DFT results

monolayer MoS2 with 8.6 H per nm² adsorbed, simulation cell with a 1.40 nm² cross-section parallel to the surface
functional: RPBE//r²SCAN+rVV10
remark: a rebuilt layer, which a real surface needn't reach
vacuum level shift relative to the unmodified surface, referenced to the electrostatic potential deep in the slab: -0.36 eV

electron-induced heterolytic cleavage TiI4 → TiI3⁺ + I⁻ in the gas phase
functional: CCSD(T)//ωB97X-D3(BJ)
remark: not checked against measurements; some of this molecule's thresholds have a large triples correction
minimum energy thermochemically required for the reaction at 0 K: 7.67 eV

a C dangling bond (backed by three Si, a C adatom on the hollow site) near the interface of SiO2 on the polar faces of 4H-SiC (model 3), 0.4 Å into the amorphous SiO2 from interface 1, the Si face, (0001), of 4H-SiC against SiO2
functional: DFT (r2SCAN)
remark: one site in one model; the same calculation in HSE06 missed its lab check
defect level (0/-1) above E_V of 4H-SiC: 1.71 eV

MoO2Cl2 on the unpassivated (111) face of bixbyite-phase Y2O3, coverage 0.52 per nm², reacted: split into MoO2Cl (on O and Y) and Cl (on Y), 1 Mo-Cl bond opened
functional: RPBE-D3//r²SCAN+rVV10
remark: not checked against measurements; other products may be lower
reactive chemisorption energy, gas-phase reference (negative = exothermic): -3.57 eV

Ta-terminated rock-salt TaN(111) / C11b MoSi2(110) junction, layers listed bottom to top, 7:3 commensurate supercell, up to 2.6% strain, close-packed directions misaligned by 19° between successive crystals
functional: DFT (r2SCAN)
remark: this method missed its lab check; an idealized interface
work of adhesion per unit area for MoSi2 atop TaN: 4.76 J/m2

oxygen interstitial (O_i) in a-In-Ga-Zn-O with In:Ga:Zn = 1:3:2, defect of charge -1, O–Ga, O–In and O–In bonds 2.05, 2.42 and 2.44 Å long, respectively
functional: DFT (r2SCAN)
remark: a learned potential made the glass
Bader charge q_Bader of that O: -0.89 e

Al_6 cluster adsorbed on Rh(111), lowest-energy structure lying parallel to the surface
functional: DFT-PBEsol
minimum Al–Al distance within the cluster: 2.76 Å
d_min to surface Rh: 2.40 Å
net Bader charge of the cluster: 6.66 e
m_s of the cluster (Hirshfeld, net): 0.0 μB
adhesion energy relative to the free cluster frozen in its supported geometry (positive = bound): 18.25 eV

uncovered (110) face of tungsten, Cl atom (in C10H9ClHf; bonded to Hf, and to 2 W of the surface) of reacted HfCp2Cl2 (split into C10H9ClHf (on W), H (on W) and Cl (on W)), adsorbed at a surface density of 0.88 × 10¹⁴ per cm²
functional: r²SCAN ΔSCF on r²SCAN+rVV10 geometries
remark: not checked against measurements; other products may be lower
core-level Cl 2p3/2 binding-energy shift (relative to Cl bonded to Hf in gaseous HfCp2Cl2, after adding the adsorbate-free surface's work function): 0.16 eV
initial-state part of the Cl 2p3/2 shift (relative to Cl bonded to Hf in gaseous HfCp2Cl2, after adding the adsorbate-free surface's work function): 2.77 eV
final-state (screening) part of the Cl 2p3/2 shift (relative to Cl bonded to Hf in gaseous HfCp2Cl2, after adding the adsorbate-free surface's work function): -2.61 eV